{"compound": "Ti3W2Ru", "space_group": "No. 123", "method": "SevenNet-0 (machine-learned potential)", "volume [Å³/atom]": 15.4}
{"compound": "ZnAlSbTe", "space_group": "No. 160", "system": "under uniaxial strain of +2% in the [1-100] direction, other dimensions fixed", "method": "DFT-PBEsol", "lowest optical phonon frequency at Γ (imaginary shown as negative) [cm^-1]": 44.52}
{"compound": "Ti2WPd", "space_group": "No. 71", "method": "DFT-r2SCAN", "DOS within ~0.4 eV of EF [states/eV per atom]": 0.518, "maximum zone-centre vibrational frequency of the computational cell [cm^-1]": 300.2}
{"compound": "GaAl3PAs3", "space_group": "No. 160", "method": "DFT-PBEsol", "volume [Å³/atom]": 22.2}
{"compound": "Ba2Cu3AgO4", "space_group": "No. 12", "system": "ε_[010] = -2%, uniaxial", "method": "DFT-r2SCAN", "total energy per atom referenced to zero strain [meV atom⁻¹]": 1.810, "uniaxial normal stress (compression negative) [GPa]": -1.734}
{"compound": "Pb3CdS2Se2", "space_group": "No. 160", "system": "ε_[11-20] = -3%, uniaxial", "method": "DFT-PBEsol", "volume [Å³/atom]": 25.2}
{"compound": "ZnSiN2", "space_group": "I-42d", "system": "+1% biaxial strain in the (001) plane, other dimensions held", "method": "DD-r2SCANH", "computed VBM–CBM gap [eV]": 5.17}
{"compound": "BaSr3Cl4Br4", "space_group": "I4mm", "method": "DFT-r2SCAN", "remark": "doubtful", "reciprocal of the direction-averaged inverse hole effective mass [m_0]": 1.015}
{"compound": "Ga7P5Sb2", "space_group": "No. 160", "method": "DFT-PBEsol", "elastic stiffness constant C44 [GPa]": 37.34, "isotropic Poisson ratio (VRH)": 0.258, "empirical Vickers hardness estimate [GPa]": 6.149, "polycrystalline longitudinal sound velocity [km s⁻¹]": 5.154, "isotropic aggregate VS [km s⁻¹]": 2.943, "θD from the mean sound velocity [K]": 345.6}
{"compound": "TaZnNi", "space_group": "No. 194", "method": "LAK", "computed VBM–CBM gap [eV]": 0.00}
{"compound": "Mg2CdZnO4", "space_group": "No. 121", "method": "PBEsol+D3(BJ)+U", "volume [Å³/atom]": 12.4}
{"compound": "GaBrI2", "space_group": "No. 2", "system": "at 8 GPa", "method": "r2SCAN+D3(BJ)", "computed VBM–CBM gap [eV]": 1.34}
{"compound": "Cs2CoCl6", "space_group": "Fm-3m", "method": "DFT-r2SCAN", "volume [Å³/atom]": 29.5}
{"compound": "Au2MgSiSe2Te2", "space_group": "No. 5", "system": "cell parameters taken from Au2CdSiSe2Te2", "method": "DFT-PBEsol", "remark": "doubtful", "direction-averaged optical dielectric constant": 11.64, "polarization-averaged long-wavelength refractive index": 3.411}
{"compound": "Zn2SnSiAs4", "space_group": "No. 121", "system": "at 1 GPa", "method": "DFT (LDA)", "volume [Å³/atom]": 22.2}
{"compound": "ScPb", "space_group": "Cmcm", "method": "DFT-PBEsol", "volume [Å³/atom]": 24.5}
{"compound": "NbW3CN3", "space_group": "No. 156", "method": "AM05", "DOS within ~0.2 eV of EF [states/eV per atom]": 0.382}
{"compound": "BaPbLu4O8", "space_group": "No. 38", "method": "DFT-PBEsol", "remark": "doubtful: the cell and its end members may not have kept one structure", "BaLu2O4–PbLu2O4 mixing energy (Cmcm endmembers as reference) [meV atom⁻¹]": 0.060}
{"compound": "Sc2ZrN3", "space_group": "No. 139", "method": "DFT-r2SCAN", "lowest optical phonon frequency at Γ (imaginary shown as negative) [cm^-1]": 206.7}
{"compound": "Sc6As2PSe3", "space_group": "No. 12", "system": "under uniaxial strain of +2.4% in the [100] direction, other dimensions fixed", "method": "DFT-r2SCAN", "DOS within ~0.4 eV of EF [states/eV per atom]": 0.417, "total energy per atom referenced to zero strain [meV atom⁻¹]": 6.256, "uniaxial normal stress (compression negative) [GPa]": 4.035}
{"compound": "NaLaAuP", "space_group": "No. 216", "method": "DFT-r2SCAN", "average electron effective mass [m_0]": 0.18}
{"compound": "Ga2Al2PBi3", "space_group": "No. 38", "method": "DFT (LDA)", "volume [Å³/atom]": 27.7}
{"compound": "Cr7Ge", "space_group": "No. 200", "method": "PET-OMat-S (machine-learned potential)", "G_VRH [GPa]": 102.2, "E_VRH [GPa]": 265.3, "elastic stiffness constant C11 [GPa]": 386.8, "elastic stiffness constant C12 [GPa]": 134.7, "elastic stiffness constant C44 [GPa]": 88.80, "isotropic Poisson ratio (VRH)": 0.298}
{"compound": "B2 PdIn", "system": "+2% (111) biaxial strain, out-of-plane dimension fixed", "method": "DFT-r2SCAN", "DOS within ~0.2 eV of EF [states/eV per atom]": 0.335, "avg. Fermi velocity vF [10⁵ m/s]": 10.55, "total energy per atom referenced to zero strain [meV atom⁻¹]": 11.62, "avg. in-plane stress (+ = tension) [GPa]": 5.199}